Calculated properties

Crystal & Symmetry & Method & Sc quadrupolar coupling constant C_Q (absolute value) [MHz] & Highest nuclear quadrupole resonance frequency of scandium [MHz] \\
\hline
La2ScRh4P3 & P-4m2 & r²SCAN & 10.9 & 2.33 \\